Calculated properties

According to r2SCAN, the (11-20) surface of Zr5Sb3P in P63/mcm has a vacuum work function of 4.0 eV.